GGA-PBEsol predicts that CsLi2Bi (space group Pmmn) has a shear modulus (Hill average) of 9.35 GPa, a Young's modulus (Hill average) of 23.26 GPa, a highest zone-centre vibration of the computed cell of 373.2 cm⁻¹, a Poisson's ratio (Hill average) of 0.243, a longitudinal speed of sound in a polycrystal of 2.462 km/s and a transverse speed of sound in a polycrystal of 1.434 km/s. MACE-MPA-0 (machine-learned potential) gives MgAg2SiTe4 (space group I-42m) a shear modulus (Hill average) of 11.89 GPa, a Young's modulus (Hill average) of 32.25 GPa, an elastic constant C11 of 47.92 GPa, an elastic constant C12 of 33.66 GPa, an elastic constant C13 of 31.39 GPa and an elastic constant C33 of 47.06 GPa. PET-OMat-S (machine-learned potential) predicts that NbPt2Cu (space group Pmmm) has a shear modulus (Hill average) of 93.14 GPa, a Young's modulus (Hill average) of 245.3 GPa, a Poisson's ratio (Hill average) of 0.317, a longitudinal speed of sound in a polycrystal of 4.826 km/s, a transverse speed of sound in a polycrystal of 2.498 km/s and an elastic Debye temperature of 336.1 K. MACE-MPA-0 (machine-learned potential) predicts that CsRb3Pb4I12 (space group Pm) has a shear modulus (Hill average) of 4.57 GPa, a Young's modulus (Hill average) of 11.95 GPa, a highest zone-centre vibration of the computed cell of 128.0 cm⁻¹, an energy of mixing from CsPbI3 and RbPbI3 in the Pnma structure of -0.161 meV/atom, a Poisson's ratio (Hill average) of 0.308 and a longitudinal speed of sound in a polycrystal of 1.843 km/s. GGA-PBEsol predicts that CaBi2ZrO6 (space group R3) has a shear modulus (Hill average) of 30.92 GPa, a Young's modulus (Hill average) of 83.32 GPa, an elastic constant C11 of 163.6 GPa, an elastic constant C12 of 111.8 GPa and an elastic constant C13 of 52.70 GPa. GFN1-xTB (tight binding) gives BAl4As5 (space group I-4) a shear modulus (Hill average) of 35.49 GPa, a Young's modulus (Hill average) of 92.48 GPa, an elastic constant C11 of 115.4 GPa, an elastic constant C12 of 52.76 GPa, an elastic constant C13 of 63.64 GPa and an elastic constant C33 of 113.5 GPa. MACE-MPA-0 (machine-learned potential) gives HfIn5Pt4 (space group C2/m) a shear modulus (Hill average) of 35.97 GPa, a Young's modulus (Hill average) of 96.79 GPa, a highest zone-centre vibration of the computed cell of 169.1 cm⁻¹, an energy of mixing from Hf3Pt2 and In3Pt2 in the P-3m1 structure of -43.79 meV/atom, a Poisson's ratio (Hill average) of 0.345 and a longitudinal speed of sound in a polycrystal of 3.519 km/s. EAM (force field) gives WNi3 (space group Pm-3n) a shear modulus (Hill average) of 28.24 GPa, a Young's modulus (Hill average) of 80.65 GPa, an elastic constant C11 of 348.6 GPa, an elastic constant C12 of 106.2 GPa, an elastic constant C44 of 3.58 GPa and a Poisson's ratio (Hill average) of 0.428. PET-OMat-S (machine-learned potential) predicts that Nb3Mo3N4 (space group P4mm) has a shear modulus (Hill average) of 135.5 GPa, a Young's modulus (Hill average) of 352.2 GPa, an elastic constant C11 of 481.9 GPa, an elastic constant C12 of 279.6 GPa, an elastic constant C13 of 156.2 GPa and an elastic constant C33 of 497.8 GPa. PET-MAD-S 1.6+D3(BJ) (machine-learned potential) predicts that RbSnAlF6 (space group P1) (remark: doubtful) has a shear modulus (Hill average) of 15.37 GPa, a Young's modulus (Hill average) of 38.51 GPa, a Poisson's ratio (Hill average) of 0.253, a longitudinal speed of sound in a polycrystal of 3.314 km/s, a transverse speed of sound in a polycrystal of 1.907 km/s and an elastic Debye temperature of 255.3 K. MACE-MPA-0 (machine-learned potential) gives Mg2NiAg (space group Fm-3m) a shear modulus (Hill average) of 21.61 GPa, a Young's modulus (Hill average) of 58.70 GPa, an elastic constant C11 of 78.44 GPa, an elastic constant C12 of 63.99 GPa, an elastic constant C44 of 43.18 GPa and a Poisson's ratio (Hill average) of 0.358. SevenNet-l3i5+D3(BJ) (machine-learned potential) predicts that Rb2SrOsO6 (space group Fm-3m) has a shear modulus (Hill average) of 35.15 GPa, a Young's modulus (Hill average) of 90.51 GPa, an elastic constant C11 of 139.4 GPa, an elastic constant C12 of 36.86 GPa, an elastic constant C44 of 27.18 GPa and a Poisson's ratio (Hill average) of 0.288. PET-OMAD-S (machine-learned potential) predicts that TaW (space group Cmmm) has a shear modulus (Hill average) of 64.82 GPa, a Young's modulus (Hill average) of 177.9 GPa, a Poisson's ratio (Hill average) of 0.372, a longitudinal speed of sound in a polycrystal of 4.170 km/s, a transverse speed of sound in a polycrystal of 1.881 km/s and an elastic Debye temperature of 247.9 K. PET-OMat-S (machine-learned potential) gives Ti5Pt3 (space group P-4m2) a shear modulus (Hill average) of 78.57 GPa, a Young's modulus (Hill average) of 205.6 GPa, an elastic constant C11 of 301.6 GPa, an elastic constant C12 of 110.3 GPa, an elastic constant C13 of 116.3 GPa and an elastic constant C33 of 321.7 GPa. DFT-LDA gives SrCaNI (space group R-3m) a shear modulus (Hill average) of 35.38 GPa, a Young's modulus (Hill average) of 88.18 GPa, an elastic constant C11 of 113.4 GPa, an elastic constant C12 of 37.32 GPa and an elastic constant C13 of 29.29 GPa. GGA-PBEsol gives ScAsSe (space group I4/mmm) a shear modulus (Hill average) of 54.09 GPa, a Young's modulus (Hill average) of 135.7 GPa, an elastic constant C11 of 167.8 GPa, an elastic constant C12 of 87.25 GPa, an elastic constant C13 of 40.91 GPa and an elastic constant C33 of 160.0 GPa. PET-OMat-S (machine-learned potential) gives IrNiSi4 (space group P4/mmm) a shear modulus (Hill average) of 41.32 GPa, a Young's modulus (Hill average) of 114.2 GPa, an elastic constant C11 of 226.3 GPa, an elastic constant C12 of 103.2 GPa, an elastic constant C13 of 144.6 GPa and an elastic constant C33 of 214.5 GPa. GGA-PBEsol predicts that RbKPdBr4 (space group Pmmm) has a shear modulus (Hill average) of 6.61 GPa, a Young's modulus (Hill average) of 16.64 GPa, a Poisson's ratio (Hill average) of 0.258, a longitudinal speed of sound in a polycrystal of 2.323 km/s and a transverse speed of sound in a polycrystal of 1.326 km/s. PET-OMAD-S (machine-learned potential) gives In2GaSb2As (space group P3m1) a shear modulus (Hill average) of 21.54 GPa, a Young's modulus (Hill average) of 55.75 GPa, an elastic constant C11 of 77.44 GPa, an elastic constant C12 of 28.41 GPa, an elastic constant C13 of 27.12 GPa and an elastic constant C33 of 85.81 GPa. SevenNet-l3i5+D3(BJ) (machine-learned potential) predicts that HfZrSnS6 (space group Cm) has a shear modulus (Hill average) of 24.38 GPa, a Young's modulus (Hill average) of 61.24 GPa, a highest zone-centre vibration of the computed cell of 330.1 cm⁻¹, an energy of mixing from Hf2SnS6 and Zr2SnS6 in the C2/m structure of 0.381 meV/atom and a Poisson's ratio (Hill average) of 0.256. DFT-LDA gives Hg3ZnTe4 (space group I-42m) a shear modulus (Hill average) of 17.03 GPa, a Young's modulus (Hill average) of 45.74 GPa, an elastic constant C11 of 62.04 GPa, an elastic constant C12 of 41.74 GPa, an elastic constant C13 of 41.77 GPa and an elastic constant C33 of 61.61 GPa. MACE-MPA-0 (machine-learned potential) gives CuHg2InSe4 (space group Cm) a shear modulus (Hill average) of 12.88 GPa, a Young's modulus (Hill average) of 34.89 GPa, a Poisson's ratio (Hill average) of 0.355, a longitudinal speed of sound in a polycrystal of 2.942 km/s, a transverse speed of sound in a polycrystal of 1.396 km/s and an elastic Debye temperature of 153.8 K. GGA-PBEsol predicts that zinc-blende SiGe (space group F-43m) (at 4.5 GPa) has a shear modulus (Hill average) of 59.50 GPa, a Young's modulus (Hill average) of 149.1 GPa, an elastic constant C11 of 158.3 GPa, an elastic constant C12 of 71.67 GPa and an elastic constant C44 of 73.57 GPa. HSE gives SrPt3Cu2 (space group P6/mmm) a shear modulus (Hill average) of 67.08 GPa, a Young's modulus (Hill average) of 173.1 GPa, an elastic constant C11 of 238.9 GPa, an elastic constant C12 of 96.19 GPa, an elastic constant C13 of 79.28 GPa and an elastic constant C33 of 250.8 GPa.